Simulation summary

tetragonal Ca<sub>3</sub>Sc<sub>2</sub>O<sub>6</sub> in I4/mmm / r2SCAN+D3(BJ) / m<sub>e</sub>* 1.51 mₑ